## TiCu2Al [P4mm]
LDA results
remark: doubtful: it includes the strain energy of another functional's geometry
ΔHf: -0.20 eV/atom